Q: What does DFT (r2SCAN) give for rhombohedral ZnCo4Fe2Si in R-3m (remark: doubtful)?
A: The density of states within about 0.2 eV of the Fermi energy is 0.305 states/eV per atom and the DOS spin polarization near EF is 21.06 %.

Task: estimate the revTPSS result for hexagonal ordered Ta0.5Nb0.5N in P-6m2 (+3.6% biaxial (10-10) strain at constant perpendicular cell length).
Answer: density of states within about 0.2 eV of the Fermi energy 0.188 states/eV per atom and average Fermi velocity 3.941 10⁵ m/s

Q: What does WC give for tetragonal CoMnLi2P2 in P-4m2?
A: The density of states within about 0.2 eV of the Fermi energy is 0.550 states/eV per atom.

Task: estimate the optB88-vdW result for hexagonal NbC in P6_3/mmc.
Answer: density of states within about 0.2 eV of the Fermi energy 0.454 states/eV per atom

Q: What does DFT-PBEsol give for hexagonal close-packed La ((0001) plane strained biaxially by +0.8%)?
A: The density of states within about 0.2 eV of the Fermi energy is 1.838 states/eV per atom, the average Fermi velocity is 3.718 10⁵ m/s, the elastic strain energy is 0.536 meV/atom and the mean in-plane stress σ∥ (positive = tensile) is 0.345 GPa.

Q: What does DFT (LDA) give for tetragonal NbTiSr2O6 in P4/mmm?
A: The density of states within about 0.2 eV of the Fermi energy is 0.194 states/eV per atom.

Task: estimate the DFT-PBEsol result for orthorhombic NbScGe4 in F222.
Answer: density of states within about 0.2 eV of the Fermi energy 0.346 states/eV per atom

Task: estimate the DFT (r2SCAN) result for Heusler Pd2MnGe.
Answer: density of states within about 0.2 eV of the Fermi energy 0.404 states/eV per atom, average Fermi velocity 7.232 10⁵ m/s, DOS spin polarization near EF -5.28 % and largest local spin magnetic moment μ_spin 4.058 μB

Task: estimate the AM05 result for TiNb2MoN4 in P-3m1 (-1.5% biaxial strain in the (0001) plane, other dimensions held).
Answer: density of states within about 0.2 eV of the Fermi energy 0.380 states/eV per atom

Q: What does DFT-PBEsol give for anti-CdI2-type Ti2O ((0001) plane strained biaxially by +0.5%)?
A: The density of states within about 0.2 eV of the Fermi energy is 0.363 states/eV per atom, the elastic strain energy is 0.619 meV/atom and the mean in-plane stress σ∥ (positive = tensile) is 1.790 GPa.

Q: What does DFT (LDA) give for hexagonal TaSe2 in P6_3/mmc ((0001) plane strained biaxially by +0.75%)?
A: The density of states within about 0.2 eV of the Fermi energy is 0.836 states/eV per atom.

Q: What does DFT (r2SCAN) give for tetragonal ordered HgS0.5Te0.5 in P4/mmm?
A: The density of states within about 0.2 eV of the Fermi energy is 0.428 states/eV per atom and the average Fermi velocity is 6.268 10⁵ m/s.

Q: What does PBE+D4 give for rhombohedral InBNSb in R3m (-0.75% axial strain in the [11-20] direction)?
A: The density of states within about 0.2 eV of the Fermi energy is 0.124 states/eV per atom.

Task: estimate the DFT-PBE result for hexagonal MnCrY2O6 in P-6m2.
Answer: density of states within about 0.2 eV of the Fermi energy 0.236 states/eV per atom, DOS spin polarization near EF 99.93 % and largest local spin magnetic moment μ_spin 3.607 μB

Q: What does MS2 give for tetragonal FeNaAs in P4/nmm?
A: The density of states within about 0.2 eV of the Fermi energy is 0.467 states/eV per atom.

Q: What does DFT-PBEsol give for rhombohedral GaInPSb in R3m (-1.5% axial strain in the [11-20] direction)?
A: The density of states within about 0.2 eV of the Fermi energy is 0.157 states/eV per atom, the average Fermi velocity is 3.873 10⁵ m/s, the elastic strain energy is 1.002 meV/atom and the longitudinal stress in uniaxial tension (+) or compression (−) is -0.786 GPa.